First-principles data

When tetragonal Sc2InAl2 (P4/mbm) is calculated with DFT (r2SCAN), the electric field gradient Vzz at Sc is 3.70 ×10²¹ V/m², the asymmetry parameter η of the Sc EFG tensor is 0.24, the magnitude of the Sc quadrupole coupling constant is 19.7 MHz, the Sc NQR frequency ν_NQR (highest line) is 4.19 MHz, the electric field gradient Vzz at In is 2.98 ×10²¹ V/m² and the asymmetry parameter η of the In EFG tensor is 0.00.
We ran DFT (r2SCAN) on tetragonal Ba3LaIn4 (P4/mmm) and found that its electric field gradient Vzz at La is 10.1 ×10²¹ V/m², its asymmetry parameter η of the La EFG tensor is 0.00, its magnitude of the La quadrupole coupling constant is 50.3 MHz and its La NQR frequency ν_NQR (highest line) is 10.8 MHz.
When rhombohedral RbLaSeS (R3m) is calculated with r2SCAN+rVV10, the electric field gradient Vzz at Rb is -4.10 ×10²¹ V/m², the asymmetry parameter η of the Rb EFG tensor is 0.00, the magnitude of the Rb quadrupole coupling constant is 13.2 MHz, the Rb NQR frequency ν_NQR (highest line) is 6.62 MHz, the electric field gradient Vzz at La is 5.51 ×10²¹ V/m² and the asymmetry parameter η of the La EFG tensor is 0.00.
We ran r2SCAN+rVV10 on Rb5N2I4 (P2/m) and found that its electric field gradient Vzz at N is 9.80 ×10²¹ V/m², its asymmetry parameter η of the N EFG tensor is 0.01, its magnitude of the N quadrupole coupling constant is 4.84 MHz and its N NQR frequency ν_NQR (highest line) is 3.64 MHz.
We ran DFT (r2SCAN) on tetragonal ZnPtTeO6 (P4_2nm) and found that its electric field gradient Vzz at Zn is 1.46 ×10²¹ V/m², its asymmetry parameter η of the Zn EFG tensor is 0.44, its magnitude of the Zn quadrupole coupling constant is 4.30 MHz, its Zn NQR frequency ν_NQR (highest line) is 1.25 MHz, its electric field gradient Vzz at Te is -2.21 ×10²¹ V/m² and its asymmetry parameter η of the Te EFG tensor is 0.29.
We ran DFT (r2SCAN) on cubic LaEuCoH6 (F-43m) and found that its electric field gradient Vzz at La is 0.00 ×10²¹ V/m², its electric field gradient Vzz at Eu is 0.00 ×10²¹ V/m², its electric field gradient Vzz at Co is 0.00 ×10²¹ V/m², its electric field gradient Vzz at H is 0.36 ×10²¹ V/m², its asymmetry parameter η of the H EFG tensor is 0.25 and its magnitude of the H quadrupole coupling constant is 0.025 MHz.
When trigonal PbNiTeO6 (P-31c) is calculated with r2SCAN+U, the electric field gradient Vzz at Te is 3.52 ×10²¹ V/m², the asymmetry parameter η of the Te EFG tensor is 0.00, the electric field gradient Vzz at O is -13.1 ×10²¹ V/m², the asymmetry parameter η of the O EFG tensor is 0.54, the magnitude of the O quadrupole coupling constant is 8.08 MHz and the O NQR frequency ν_NQR (highest line) is 2.31 MHz.
When orthorhombic Y2MgZn2 (Cmmm) is calculated with DFT (r2SCAN), the electric field gradient Vzz at Zn is 5.83 ×10²¹ V/m², the asymmetry parameter η of the Zn EFG tensor is 0.62, the magnitude of the Zn quadrupole coupling constant is 17.2 MHz and the Zn NQR frequency ν_NQR (highest line) is 4.84 MHz.
When tetragonal KCo2Se2 (I4/mmm) is calculated with DFT (r2SCAN), the electric field gradient Vzz at K is -1.04 ×10²¹ V/m², the asymmetry parameter η of the K EFG tensor is 0.90, the magnitude of the K quadrupole coupling constant is 1.51 MHz, the K NQR frequency ν_NQR (highest line) is 0.852 MHz, the electric field gradient Vzz at Co is 8.95 ×10²¹ V/m² and the asymmetry parameter η of the Co EFG tensor is 0.41.
When tetragonal CaMg4 (I4/m) is calculated with DFT (r2SCAN), the electric field gradient Vzz at Ca is -0.91 ×10²¹ V/m², the asymmetry parameter η of the Ca EFG tensor is 0.00, the magnitude of the Ca quadrupole coupling constant is 0.895 MHz, the Ca NQR frequency ν_NQR (highest line) is 0.192 MHz, the electric field gradient Vzz at Mg is 0.19 ×10²¹ V/m² and the asymmetry parameter η of the Mg EFG tensor is 0.80.
We ran DFT (r2SCAN) on tetragonal ZrTi4Pd5 (P4/mmm) and found that its electric field gradient Vzz at Zr is -8.14 ×10²¹ V/m², its asymmetry parameter η of the Zr EFG tensor is 0.00, its magnitude of the Zr quadrupole coupling constant is 34.6 MHz and its Zr NQR frequency ν_NQR (highest line) is 10.4 MHz.
When tetragonal Ti2NbFe5B2 (P4/mbm) is calculated with DFT (r2SCAN), the electric field gradient Vzz at Ti is 0.84 ×10²¹ V/m², the asymmetry parameter η of the Ti EFG tensor is 0.83, the magnitude of the Ti quadrupole coupling constant is 5.00 MHz, the Ti NQR frequency ν_NQR (highest line) is 0.992 MHz, the electric field gradient Vzz at Nb is 0.39 ×10²¹ V/m² and the asymmetry parameter η of the Nb EFG tensor is 0.00.
When Zr4TiRu5 (P4/mmm) is calculated with DFT (r2SCAN), the electric field gradient Vzz at Ti is -0.67 ×10²¹ V/m², the asymmetry parameter η of the Ti EFG tensor is 0.00, the magnitude of the Ti quadrupole coupling constant is 3.97 MHz and the Ti NQR frequency ν_NQR (highest line) is 0.851 MHz.
We ran DFT (r2SCAN) on Sr4Cu3Zn (Pmm2) and found that its electric field gradient Vzz at Zn is 3.65 ×10²¹ V/m², its asymmetry parameter η of the Zn EFG tensor is 0.90, its magnitude of the Zn quadrupole coupling constant is 10.8 MHz and its Zn NQR frequency ν_NQR (highest line) is 2.89 MHz.
We ran DFT (r2SCAN) on tetragonal La2Cu4GaGe3 (P-4m2) and found that its electric field gradient Vzz at La is 5.63 ×10²¹ V/m², its asymmetry parameter η of the La EFG tensor is 0.58, its magnitude of the La quadrupole coupling constant is 28.1 MHz, its La NQR frequency ν_NQR (highest line) is 5.80 MHz, its electric field gradient Vzz at Ga is -8.80 ×10²¹ V/m² and its asymmetry parameter η of the Ga EFG tensor is 0.00.
When monoclinic SrSnSi (C2/m) is calculated with DFT (r2SCAN), the electric field gradient Vzz at Sr is -1.70 ×10²¹ V/m², the asymmetry parameter η of the Sr EFG tensor is 0.25, the magnitude of the Sr quadrupole coupling constant is 12.5 MHz, the Sr NQR frequency ν_NQR (highest line) is 2.08 MHz, the electric field gradient Vzz at Sn is -15.2 ×10²¹ V/m² and the asymmetry parameter η of the Sn EFG tensor is 0.08.
We ran r2SCAN+U on rhombohedral Ni3Mn2V(PO4)6 (R3) and found that its electric field gradient Vzz at V is 0.81 ×10²¹ V/m², its asymmetry parameter η of the V EFG tensor is 0.00, its magnitude of the V quadrupole coupling constant is 1.02 MHz and its V NQR frequency ν_NQR (highest line) is 0.218 MHz.
We ran DFT (r2SCAN) on monoclinic Y3Cu4Al2 (C2/m) and found that its electric field gradient Vzz at Al is 2.31 ×10²¹ V/m², its asymmetry parameter η of the Al EFG tensor is 0.84, its magnitude of the Al quadrupole coupling constant is 8.20 MHz and its Al NQR frequency ν_NQR (highest line) is 2.22 MHz.
We ran DFT (r2SCAN) on orthorhombic Pd3Ga (Cmcm) and found that its electric field gradient Vzz at Ga is 4.65 ×10²¹ V/m², its asymmetry parameter η of the Ga EFG tensor is 0.13, its magnitude of the Ga quadrupole coupling constant is 19.2 MHz and its Ga NQR frequency ν_NQR (highest line) is 9.65 MHz.
We ran r2SCAN+rVV10 on tetragonal SrLaSe2F (P4/nmm) and found that its electric field gradient Vzz at Sr is 4.31 ×10²¹ V/m², its asymmetry parameter η of the Sr EFG tensor is 0.00, its magnitude of the Sr quadrupole coupling constant is 31.8 MHz, its Sr NQR frequency ν_NQR (highest line) is 5.30 MHz, its electric field gradient Vzz at La is -8.09 ×10²¹ V/m² and its asymmetry parameter η of the La EFG tensor is 0.00.
We ran DFT (r2SCAN) on orthorhombic ScCoP (Pnma) and found that its electric field gradient Vzz at Sc is -1.31 ×10²¹ V/m², its asymmetry parameter η of the Sc EFG tensor is 0.51, its magnitude of the Sc quadrupole coupling constant is 6.96 MHz, its Sc NQR frequency ν_NQR (highest line) is 1.45 MHz, its electric field gradient Vzz at Co is 4.38 ×10²¹ V/m² and its asymmetry parameter η of the Co EFG tensor is 0.37.
We ran r2SCAN+rVV10 on monoclinic C2P4O4S4F4 (P2/c) and found that its electric field gradient Vzz at C is -3.92 ×10²¹ V/m² and its asymmetry parameter η of the C EFG tensor is 0.96.
When trigonal Ag5Pb2O6 (P-31m) is calculated with DFT (r2SCAN), the electric field gradient Vzz at Pb is 4.79 ×10²¹ V/m², the asymmetry parameter η of the Pb EFG tensor is 0.00, the electric field gradient Vzz at O is -5.05 ×10²¹ V/m², the asymmetry parameter η of the O EFG tensor is 0.03, the magnitude of the O quadrupole coupling constant is 3.13 MHz and the O NQR frequency ν_NQR (highest line) is 0.938 MHz.
We ran DFT (r2SCAN) on cubic Ba2CdIrO6 (Fm-3m) and found that its electric field gradient Vzz at O is 9.40 ×10²¹ V/m², its asymmetry parameter η of the O EFG tensor is 0.00, its magnitude of the O quadrupole coupling constant is 5.82 MHz and its O NQR frequency ν_NQR (highest line) is 1.75 MHz.
When tetragonal K4US5 (I4) is calculated with r2SCAN+rVV10, the electric field gradient Vzz at K is 1.77 ×10²¹ V/m², the asymmetry parameter η of the K EFG tensor is 0.36, the magnitude of the K quadrupole coupling constant is 2.58 MHz, the K NQR frequency ν_NQR (highest line) is 1.32 MHz, the electric field gradient Vzz at U is 50.5 ×10²¹ V/m² and the asymmetry parameter η of the U EFG tensor is 0.00.
We ran DFT (r2SCAN) on tetragonal Zr5InSb2 (I4/mcm) and found that its electric field gradient Vzz at In is 7.89 ×10²¹ V/m², its asymmetry parameter η of the In EFG tensor is 0.00, its magnitude of the In quadrupole coupling constant is 147 MHz, its In NQR frequency ν_NQR (highest line) is 24.5 MHz, its electric field gradient Vzz at Sb is 12.4 ×10²¹ V/m² and its asymmetry parameter η of the Sb EFG tensor is 0.72.
When SrCu3 (Pmmn) is calculated with DFT (r2SCAN), the electric field gradient Vzz at Sr is -6.64 ×10²¹ V/m², the asymmetry parameter η of the Sr EFG tensor is 0.43, the magnitude of the Sr quadrupole coupling constant is 48.9 MHz and the Sr NQR frequency ν_NQR (highest line) is 8.03 MHz.
When triclinic Cs2Fe2O(PO4)2 (P-1) is calculated with r2SCAN+U, the electric field gradient Vzz at P is -4.15 ×10²¹ V/m² and the asymmetry parameter η of the P EFG tensor is 0.09.
When Pd2TiIn (P4/mmm) is calculated with DFT (r2SCAN), the electric field gradient Vzz at Pd is -7.23 ×10²¹ V/m², the asymmetry parameter η of the Pd EFG tensor is 0.00, the magnitude of the Pd quadrupole coupling constant is 115 MHz, the Pd NQR frequency ν_NQR (highest line) is 34.6 MHz, the electric field gradient Vzz at Ti is 1.52 ×10²¹ V/m² and the asymmetry parameter η of the Ti EFG tensor is 0.00.
We ran DFT (r2SCAN) on tetragonal BaMg2CoGa (P4/mmm) and found that its electric field gradient Vzz at Ga is -14.5 ×10²¹ V/m², its asymmetry parameter η of the Ga EFG tensor is 0.00, its magnitude of the Ga quadrupole coupling constant is 59.8 MHz and its Ga NQR frequency ν_NQR (highest line) is 29.9 MHz.
We ran DFT (r2SCAN) on BaPt2Ga (Pmmn) and found that its electric field gradient Vzz at Ba is -14.3 ×10²¹ V/m², its asymmetry parameter η of the Ba EFG tensor is 0.42, its magnitude of the Ba quadrupole coupling constant is 81.5 MHz, its Ba NQR frequency ν_NQR (highest line) is 41.9 MHz, its electric field gradient Vzz at Ga is 7.89 ×10²¹ V/m² and its asymmetry parameter η of the Ga EFG tensor is 0.20.
We ran DFT (r2SCAN) on Na3Li3Al2F12 garnet and found that its electric field gradient Vzz at Na is -0.42 ×10²¹ V/m², its asymmetry parameter η of the Na EFG tensor is 0.81, its magnitude of the Na quadrupole coupling constant is 1.05 MHz, its Na NQR frequency ν_NQR (highest line) is 0.581 MHz, its electric field gradient Vzz at Li is -0.008 ×10²¹ V/m² and its asymmetry parameter η of the Li EFG tensor is 0.00.